Calculated properties

## gaseous SnMe3Cl⁻, doublet, anion of: chlorotrimethyltin
ωB97X-D3(BJ) results
largest C-Sn-Cl angle: 163 degrees

## gaseous SnEt3Cl⁻, doublet, anion of: chlorotriethyltin
ωB97X-D3(BJ) results
largest C-Sn-Cl angle: 164 degrees